Calculated properties

Formula & System & Theory & Remark & Result \\
\hline
bare (110) facet of InP & etch step CF4(g) → CF3 (on 1 P) + F (on 1 In) (CF4 breaking its C-F bond), periodic surface cell, 1.47 nm² in area & RPBE//r2SCAN+rVV10 & not checked against measurements & binding energy of the reactant on the surface before reaction (negative if bound) 0.15 eV; energy of reaction, separated reactants to product 0.02 eV \\
otherwise clean AlN(10-10) & reaction H2(g) + C2H5* → H* + C2H6(g) (exchange with a surface group; the molecule's H atom bonds to the surface group's C atom, and the rest of the molecule stays on the surface) at a surface Al atom, a neighbouring N bears H, 1.23 nm² cell & rev-vdW-DF2//r2SCAN+rVV10 & not checked against measurements & pre-reaction adsorption energy, negative when bound -0.22 eV; energy of the separated products relative to the separated reactants -0.11 eV; reaction energy excluding product desorption (separated reactants to adsorbed products) -0.51 eV; desorption energy of the gaseous product 0.40 eV \\
(101) surface of α-cristobalite SiO$_{2}$ with 4.9 Q³ silanols per nm² & reaction O-SiMe2(OMe)* + H2O → O-SiMe2(OH)* + MeOH (co-reactant's ligand exchange; following O-H* + SiMe2(OMe)2 → O-SiMe2(OMe)* + MeOH; the grafted Si is bonded to one O of the surface), simulation box cross-sectional area: 1.63 nm2 & HSE06-D3(BJ)//r2SCAN+rVV10 & not checked against measurements & reactant E$_{ad}$ (negative for exothermic adsorption) -0.78 eV; reaction energy with reactants and products at infinite separation -0.03 eV; energy change on going from infinitely separated reactants to surface-bound products, before any desorb -0.85 eV; desorption energy of the gas-phase product 0.82 eV \\
bare ($\bar{1}$11) surface of monoclinic HfO$_{2}$ & reaction CCTBA → CO* + C11H10Co2O5* (dissociative adsorption), slab model with a 1.31 nm² lateral cell & r2SCAN+rVV10 & not checked against measurements; a more strongly bound state lies off this path & pre-reaction adsorption energy, negative when bound -1.21 eV \\
hydroxylated In$_{2}$O$_{3}$ (bixbyite) (111), 3.4 bridging OH/nm^2 & reaction O-H* + In(EtCp) → O-In* + EtCpH (first ligand exchange), slab model with a 1.78 nm² lateral cell & rev-vdW-DF2//r2SCAN+rVV10 & not checked against measurements; a bond of the adsorbed molecule has already changed & pre-reaction adsorption energy, negative when bound -1.75 eV \\
a-AlOF & ligand transfer F* + SiCl3(CH3) → Cl* + SiFCl2(CH3), which hands Cl to a top Al atom (originally bonded to 4 F and 2 O), periodic surface cell, 1.39 nm² in area & HSE06-D3(BJ)//r2SCAN+rVV10 & not checked against measurements; one site of one small amorphous model; the starting site has a lower form & binding energy of the reactant on the surface before reaction (negative if bound) -0.77 eV; ΔE (separated reactants → separated products) -0.23 eV; E(adsorbed products) − E(separated reactants) -1.09 eV; product desorption energy 0.87 eV \\
H-Si(110) surface with each top Si atom singly terminated & etch step (*Si)(*SiH)2SiI + HI(g) → (*SiH)2SiI2 + *SiH (HI breaking the Si-Si back bond), simulation box with 1.25 nm² in-plane area & rev-vdW-DF2//r2SCAN+rVV10 & not checked against measurements & initial-state adsorption energy E$_{ad}$ (negative for binding) -0.22 eV; relative energy of the product (separated reactants = 0) -0.33 eV \\
clean a-Al$_{2}$O$_{3}$ surface & etch step PF3(g) → F (on 1 Al) + PF2 (on 1 O) (PF3 breaking its P-F bond), simulation box with 1.11 nm² in-plane area & r2SCAN+rVV10 & not checked against measurements; one patch of a glass that a learned potential made & initial-state adsorption energy E$_{ad}$ (negative for binding) -0.79 eV; relative energy of the product (separated reactants = 0) -2.26 eV \\
pristine Ni(111) surface & etch step NF3(g) → 2 F (each on 3 Ni) + NF (on 3 Ni) (NF3 breaking its N-F bond), periodic surface cell, 0.83 nm² in area & RPBE//r2SCAN+rVV10 & not checked against measurements & binding energy of the reactant on the surface before reaction (negative if bound) 0.42 eV; energy of reaction, separated reactants to product -3.83 eV \\
Ge(100) 2×1 with both atoms of every dimer bearing one I & etch step (*Ge)2(*GeI)GeI + HF(g) → (*Ge)2GeIF + *GeHI (HF breaking the Ge-Ge dimer bond), periodic surface cell, 1.28 nm² in area & HSE06-D3(BJ)//r2SCAN+rVV10 with a ωB97M-V cluster correction & not checked against measurements & binding energy of the reactant on the surface before reaction (negative if bound) -0.20 eV; energy of reaction, separated reactants to product 0.81 eV \\
fluorine-terminated m-ZrO$_{2}$($\bar{1}$11) with a F surface density of 18.0 nm⁻² & ligand transfer F* + SnCl4 → Cl* + SnFCl3, which hands Cl to a top Zr atom (originally bonded to 5 F and 3 O), periodic surface cell, 1.33 nm² in area & rev-vdW-DF2//r2SCAN+rVV10 & not checked against measurements; the starting site has a lower form; the surface is metastable, as it has a lower form & binding energy of the reactant on the surface before reaction (negative if bound) -0.40 eV; E(adsorbed products) − E(separated reactants) 0.34 eV \\
otherwise clean GaN(10$\bar{1}$0) with one In placed in the nearest top site of like kind that is not bonded to the site & reaction NH3(g) + CH3* → NH2* + CH4(g) (exchange with a surface group; the molecule's H atom bonds to the surface group's C atom, and the rest of the molecule stays on the surface) at a surface Ga atom, H adsorbed on a neighbouring N atom, 1.32 nm² slab cell & r2SCAN+rVV10 & not checked against measurements & pre-reaction adsorption energy, negative when bound -1.66 eV; energy of the separated products relative to the separated reactants -0.97 eV; reaction energy excluding product desorption (separated reactants to adsorbed products) -1.25 eV; desorption energy of the gaseous product 0.28 eV \\
beta-Si$_{3}$N$_{4}$ (0001) surface bearing 6.0 NH$_{2}$ and 6.0 NH per nm² & etch step (*N)2(*NH)Si(NH2) + HBr(g) → (*N)2(*NH)SiBr + NH3(g) (HBr replacing NH2), periodic surface cell, 1.50 nm² in area & ωB97M-V//r2SCAN+rVV10 & not checked against measurements; a proton is already shared or passed in the adsorbed state & binding energy of the reactant on the surface before reaction (negative if bound) -1.07 eV \\
Si$_{0.5}$Ge$_{0.5}$(100) (2×1) reconstruction with one Cl on each atom of the dimers & etch step Cl(g) → Cl (on its neighbour Si), with the surface's Ge-Si parted (the first reaction of Cl• near the Ge-Si dimer bond of (*Si)2(*SiCl)GeCl), near the site: one Si atom starts bonded to Cl at 2.04, Ge at 2.38, Ge at 2.39, Ge at 2.46 Å, 1.22 nm² cell & HSE06-D3(BJ)//r2SCAN+rVV10 & not checked against measurements; one random arrangement of the alloy; without the halogen atom's spin-orbit coupling & binding energy of the reactant on the surface before reaction (negative if bound) -0.20 eV \\
4H-SiC(000$\bar{1}$) with a single hydrogen atom chemisorbed on each first-layer C atom & etch step (*Si)CH3 + H(g) → *Si• + CH4(g) (H• breaking the last C-Si back bond, from the C side; once the site has reacted with 2 H2), simulation box with 0.98 nm² in-plane area & HSE06-D3(BJ)//r2SCAN+rVV10 & not checked against measurements; on the hexagonally stacked one of this polytype's two terraces & initial-state adsorption energy E$_{ad}$ (negative for binding) -0.03 eV \\
bare bixbyite Y$_{2}$O$_{3}$(111) slab & etch step *YCl + HCl(g) → *YCl-Cl + H (on 1 O) (HCl splitting its H-Cl bond; once the site has reacted with 1 HCl), simulation box with 1.94 nm² in-plane area & RPBE//r2SCAN+rVV10 & not checked against measurements & initial-state adsorption energy E$_{ad}$ (negative for binding) 0.00 eV; relative energy of the product (separated reactants = 0) -0.99 eV \\
clean rutile-type SnO$_{2}$(110) & etch step ClF3(g) → ClF2 (on 1 O) + F (on 1 Sn) (ClF3 breaking its Cl-F bond), simulation box with 1.29 nm² in-plane area & rev-vdW-DF2//r2SCAN+rVV10 & not checked against measurements; sensitive to the slab's thickness & initial-state adsorption energy E$_{ad}$ (negative for binding) -0.87 eV; relative energy of the product (separated reactants = 0) -2.09 eV \\
bare W(110) & reaction GaMe3 → GaMe2* + Me* (dissociative adsorption), 1.13 nm² cell & r2SCAN+rVV10 & not checked against measurements & pre-reaction adsorption energy, negative when bound -2.04 eV; product energy referenced to the separated reactants -3.05 eV; reaction energy relative to the separated reactants, product at the best site found -3.15 eV \\
ScF$_{3}$(100) (5-fold-coordinated site) & ligand transfer F* + SnCl4 → Cl* + SnFCl3, which hands Cl to a top Sc atom (originally bonded to 5 F), periodic surface cell, 1.62 nm² in area & ωB97M-V//r2SCAN+rVV10 & not checked against measurements & binding energy of the reactant on the surface before reaction (negative if bound) -1.65 eV; ΔE (separated reactants → separated products) 0.34 eV \\
HfF4(100) & ligand transfer F* + SiI4 → I* + SiFI3, which hands I to a top Hf atom (originally bonded to 6 F), 1.52 nm² cell & r2SCAN+rVV10 & not checked against measurements & binding energy of the reactant on the surface before reaction (negative if bound) -0.70 eV; E(adsorbed products) − E(separated reactants) -0.69 eV; energy of reaction from isolated reactants to desorbed products, with the surface in its most stable structure found -0.18 eV \\
bare Pt(111) & reaction Pt(MeCp)Me3 → C9H15Pt* + H* (dissociative adsorption), 1.07 nm² cell & r2SCAN+rVV10 & not checked against measurements; a more strongly bound state lies off this path; its electronic state is in doubt & pre-reaction adsorption energy, negative when bound -1.49 eV \\
wurtzite ZnO(10$\bar{1}$0) with a hydroxylated surface: terminal OH 3.0 nm⁻², bridging OH 3.0 nm⁻², H$_{2}$O 3.0 nm⁻² & reaction O-H* + MgCp2 → O-Mg(C5H5)* + CpH (first ligand exchange), slab model with a 1.34 nm² lateral cell & HSE06-D3(BJ)//r2SCAN+rVV10 & not checked against measurements; other bonds change too & pre-reaction adsorption energy, negative when bound -1.43 eV; energy of the separated products relative to the separated reactants -1.09 eV; reaction energy excluding product desorption (separated reactants to adsorbed products) -1.74 eV; desorption energy of the gaseous product 0.64 eV \\